Computed values

Compound; Space group; Method; Remark; Result
trivanadium heptaoxide (V₃O₇); I2₁2₁2₁, #24; r²SCAN+U; -; calculated least direct gap 0.80 eV
LaAuO2; R-3m; HSE06; -; "calculated least direct gap 3.82 eV; calculated band gap with spin-orbit coupling 3.44 eV"
Co₄Sc₃Cr₂V₃O₁₆; P2₁, #4; HSE06; -; calculated least direct gap 2.72 eV
oxovanadium(V) phosphate (VO(PO₄)); P4/n, #85; HSE06; -; calculated least direct gap 3.70 eV
SrNd3Al2O7N; Amm2; r²SCAN; 4f levels left out; calculated least direct gap 2.05 eV
SnGe5; P-1; HSE06; -; "calculated least direct gap 0.46 eV; calculated band gap with spin-orbit coupling 0.34 eV"
AlGeSe; R3̄m, #166; HSE06; -; calculated least direct gap 1.07 eV
PbY2F8; C2/m; HSE06; -; calculated least direct gap 7.47 eV
ZnBe₂O₃; Cmc2₁, #36; HSE06; -; calculated least direct gap 5.77 eV
ullmannite-type IrSbSe; P213; HSE06; -; "calculated least direct gap 2.07 eV; calculated band gap with spin-orbit coupling 1.82 eV"
SrSmInSeS₃; Pnma, #62; HSE06; 4f levels left out; "calculated least direct gap 3.22 eV; calculated band gap with spin-orbit coupling 3.02 eV"
Ba3AgWO6F; P21; HSE06; -; "calculated least direct gap 3.71 eV; calculated band gap with spin-orbit coupling 3.59 eV"